First-principles data

At the r2SCAN meta-GGA level, LaAu3CdIn3 (Pmm2) shows an energy of formation of -0.5 eV/atom.

According to PBEsol, fully quasi-harmonic, Li2TmTl5 (P4/mmm) has a mean linear thermal expansion at 300 K in the full quasi-harmonic approximation by PBEsol of 36.5 10⁻⁶/K.

According to r2SCAN+U+rVV10, TlMnCrCl6 (F-43m) has a volume of 25 Å³/atom.

According to r2SCAN meta-GGA, Ti3CAs (Cmcm) has a share of sunlight that a flat surface absorbs of 47 %, a plasmonic quality −ε1/ε2 at 532 nm of 0.00, a reflectance at 532 nm of 47 %, a transmittance of daylight through a film 10 nm thick of 28 %, a contrast of the reflectance between polarisations at 532 nm of 3 points and a ratio of the second-greatest to the greatest of the three principal plasma energies of 0.71.

At the r2SCAN+rVV10 level, RbPS2Cl2 (C2/c) shows an energy of formation of -1.0 eV/atom.

At the r2SCAN+rVV10 level, AsSeI (P212121) shows a net moment of 0.0 μB/atom.

At the r2SCAN meta-GGA level, CsRb2BiO4 (Pmn21) shows an energy of formation of -1.4 eV/atom.

According to r2SCAN+U+rVV10, SrMnBr4 (P2/m) (remark: or more) has a hole mass in the heaviest direction of 50 mₑ.

At the r2SCAN meta-GGA level, Th3Si4 (Immm) shows a density of 8.47 g/cm³, a cohesive energy of 5.90 eV/atom and a states at Fermi level of 0.59 per eV per atom.

At the r2SCAN, of the electrons alone, at long wavelengths level, SrMgGe (Pnma) shows a refractive index of 4.010 and a birefringence of 0.329.

According to DD-r2SCANH with spin-orbit coupling, SrCdZnO3 (Cc) has a calculated band gap of 3.6 eV.

According to Boltzmann transport with scattering in proportion to the density of states (r2SCAN's bands fitted to HSE06's, with spin-orbit coupling), rock-salt PbTe (Fm-3m) (temperature: 600, bands: hse06) has a Seebeck coefficient without doping at 600 K, with scattering in proportion to the density of states of -143 μV/K.